First-principles data

PbF3 (space group Cmme) | r²SCAN+rVV10 | share of Pb s in the valence edge 35 %